DFT results

Crystal; Symmetry; System; Functional; Electron work function [eV]
Ba8Pt3P; R-3m; (01-15) surface, ending in 2 Ba over 2 Pt; r²SCAN+rVV10; 2.40
tetragonal Sc3C4; P4/mnc; (101) surface, top layer ScC, then C (out of ScC) and C; r2SCAN meta-GGA; 2.93
Fe3CoB4; Pm; (012) surface, ending in 2 B over 2 Fe; r2SCAN meta-GGA; 5.08
tetragonal Y5AgTe4; I4/m; (110) surface, top layer Te, then Y; r²SCAN+rVV10; 3.28
orthorhombic Ba2ErCu4O8; Cmmm; (010) surface, top layer Cu, then 2 O; r2SCAN meta-GGA; 5.67
Y3Zn4Si4; Immm; (100) surface, ending in Y3Zn4Si4 over Y3Zn4Si4; r2SCAN meta-GGA; 4.09
tetragonal CrPd5As; P4/mmm; (101) surface, top layer Pd, then Pd and Pd; r2SCAN meta-GGA; 4.55
orthorhombic BaAg3Al2; Cmcm; (100) surface, top layer a half layer of BaAg, then AgAl; r2SCAN meta-GGA; 2.60
La4B2CI5; C2/m; (001) surface, ending in I over La; r²SCAN+rVV10; 2.44
orthorhombic Y4Pd3Ge; Pmm2; (001) surface, top layer Y, then Pd, Pd, Y and Y; r2SCAN meta-GGA; 3.02
Mg3V2Al18; Fd-3m; (110) surface, ending in 1.5 Al (out of 5 Al) over half a plane of MgV, 2 Al, 3.5 Al (out of 5 Al) and Mg2VAl4; r2SCAN meta-GGA; 4.28
α-NbPt3; -; (010) surface, top layer a half layer of Pt, then NbPt; r2SCAN meta-GGA; 4.84
Mo5SiB2; I4/mcm; (001) surface, ending in half a plane of Si over 2 Mo; r2SCAN meta-GGA; 4.49
orthorhombic MnFeCuGe2; Pmma; (001) surface, top layer Fe, then Ge; r2SCAN meta-GGA; 4.51
orthorhombic YNiAl4; Cmcm; (010) surface, top layer 2 Al, then Al; r2SCAN meta-GGA; 4.11
tetragonal CaIrSi3; I4mm; (001) surface, top layer a half layer of Ca, then Si; r2SCAN meta-GGA; 3.06